{"formula": "MoSc₂C₂N", "sg": "P6₃/mmc", "xc": "r²SCAN", "remark": "the magnetic order is undecided", "net spin moment [μB/atom]": 0.0}
{"formula": "Bi₃AuCs₄", "sg": "P2₁", "xc": "r²SCAN+rVV10", "net spin moment [μB/atom]": 0.0}
{"formula": "AlRbSe₂", "sg": "I4̄2d", "xc": "r²SCAN", "net spin moment [μB/atom]": 0.0}
{"formula": "Al₂BiYSe₆", "sg": "Pm", "xc": "r²SCAN+rVV10", "net spin moment [μB/atom]": 0.0}
{"formula": "NdTlTe₂", "sg": "R3̄m", "xc": "r²SCAN+rVV10", "remark": "4f moments left out", "net spin moment [μB/atom]": 0.0}
{"formula": "Sr₃NaF₆", "sg": "R3̄m", "xc": "rev-vdW-DF2", "net spin moment [μB/atom]": 0.0}
{"formula": "Bi₂PtBa₂", "sg": "Imm2", "xc": "PBE", "net spin moment [μB/atom]": 0.0}
{"formula": "PtSrAs", "sg": "P6̄m2", "xc": "r²SCAN+rVV10", "net spin moment [μB/atom]": 0.0}
{"formula": "Pd₆La₄Ca₅", "sg": "R3", "xc": "r²SCAN", "net spin moment [μB/atom]": 0.0}
{"formula": "TlCdBrF2", "sg": "P4mm", "xc": "rev-vdW-DF2", "net spin moment [μB/atom]": 0.0}
{"formula": "Zr₂NI₂", "sg": "P3̄m1", "xc": "r²SCAN+rVV10", "net spin moment [μB/atom]": 0.0}
{"formula": "Hf₃Cs₆AsF₁₅", "sg": "P31m", "xc": "r²SCAN", "net spin moment [μB/atom]": 0.0}